(001) NaS4Y surface [#125], against: TiO2
functional: HSE06, with the vacuum from r2SCAN+rVV10
ionization energy I from DFT-HSE06: 2.49 eV
E_vac − EC (HSE06): 0.60 eV